Calculated properties

SnGe2Sb6S3Te9 in #8, Sn_i^0 defect, simulation box of 42 atoms
functional: r2SCAN+rVV10
largest shift of a host atom: 0.530 Å

Sc2MgGeO6 in #14, F_O defect (site 1 of 3), 1 out of 24
functional: DFT (r2SCAN)
net spin moment of the cell: 1 μB
largest spin moment on one atom: 0.125 μB